Computed values

When an isolated neutral Lu–Lu atom pair (minimum-energy electronic state among those found) is calculated with scalar-relativistic r2SCAN, the energy of the next electron configuration found above the lowest (0.45 Å apart) is 0.59 eV, the energy of the next electron configuration found above the lowest (0.7 Å apart) is 0.84 eV, the energy of the next electron configuration found above the lowest (0.8 Å apart) is 0.35 eV, the energy of the next electron configuration found above the lowest (0.9 Å apart) is 0.32 eV, the energy of the next electron configuration found above the lowest (1.1 Å apart) is 0.62 eV and the energy of the next electron configuration found above the lowest (1.2 Å apart) is 0.01 eV.
We ran scalar-relativistic r2SCAN on the Lu–Ta pair (neutral atoms, isolated) (minimum-energy electronic state among those found) and found that its energy of the next electron configuration found above the lowest (1.2 Å apart) is 0.81 eV, its energy of the next electron configuration found above the lowest (1.3 Å apart) is 0.06 eV, its energy of the next electron configuration found above the lowest (1.4 Å apart) is 0.04 eV, its energy of the next electron configuration found above the lowest (1.5 Å apart) is 0.47 eV, its energy of the next electron configuration found above the lowest (1.6 Å apart) is 0.47 eV and its energy of the next electron configuration found above the lowest (1.8 Å apart) is 0.08 eV.